Calculations on ScYLu2O6 (space group R32) (at 4.5 GPa) with MACE-MPA-0 (machine-learned potential) yield a volume of 13.3 Å³ per atom.